Computed values

At the PBEsol level, the yttrium lutetium aluminum oxide YLuAl₂O₆ [R3, rhombohedral] (remark: doubtful) shows a hole effective mass (harmonic mean over directions) of 1.739 m_0.
According to GLLB-SC, Si₃Ge₃N₈ [R3̄m, rhombohedral] has a hole effective mass (harmonic mean over directions) of 0.868 m_0.
At the PBEsol level, GeC2Si3N8 [Pm] shows a hole effective mass (harmonic mean over directions) of 1.079 m_0.
At the PBEsol level, the indium aluminum gallium oxide In₂AlGaO₆ [R3, rhombohedral] shows a hole effective mass (harmonic mean over directions) of 1.605 m_0, a Hill shear modulus of 86.64 GPa, a Hill-averaged Young's modulus of 223.7 GPa, a maximum zone-centre vibrational frequency of the computational cell of 652.4 1/cm, an energy relative to the composition-weighted average of InGaO₃ and InAlO₃ in their R3c forms of 3.814 meV atom⁻¹ and a VRH Poisson's ratio of 0.291.